DFT results

formula  case  functional  average C–B bond length over 3 bonds to the defect C [Å]
c-BN  complex formed by C replacing N and a B vacancy, C3v-symmetric defect, net charge -2  PBEsol at r2SCAN's lattice  1.556